DFT results

(001)-oriented Na4IrO4 surface (I4/m), 7.1 Å film by PBE (remark: doubtful) → total magnetic moment per atom 0.33 Bohr magnetons per atom
CdMnTe2 (P312) by PBE (remark: not the ground state) → total magnetic moment per atom 1.22 Bohr magnetons per atom
rutile MoO2 (P42/mnm) by PBEsol → total magnetic moment per atom 0.62 Bohr magnetons per atom
(10-10)-oriented MnNbP2 surface (P-3m1), 8.5 Å film by PBEsol → total magnetic moment per atom 0.64 Bohr magnetons per atom
FeB (Cmcm) by PBEsol → total magnetic moment per atom 0.59 Bohr magnetons per atom; vs experimental value: FeB (FeB type, Pnma): saturation moment per atom 0.56 μB (bulk magnetic measurements)
MnFeTe2 (P-4m2), nanosheet, 2 layers by LDA → total magnetic moment per atom 0.99 Bohr magnetons per atom
PtNi6 (C2/m) by PBE → total magnetic moment per atom 0.60 Bohr magnetons per atom
(111)-oriented L12 Ni3Fe surface, 4.1 Å film by PBE → total magnetic moment per atom 1.18 Bohr magnetons per atom
(110)-oriented CrTaO4 surface (I41md), 4.6 Å film by HSE06 → total magnetic moment per atom 0.50 Bohr magnetons per atom
B2 NiMn (Pm-3m), (110) surface, 12.2 Å film by PBEsol → total magnetic moment per atom 2.15 Bohr magnetons per atom
(110)-oriented full-Heusler MnRh2Sn surface, 6.6 Å film by r2SCAN → total magnetic moment per atom 1.19 Bohr magnetons per atom
CoCu (P-6m2) by PBE → total magnetic moment per atom 0.83 Bohr magnetons per atom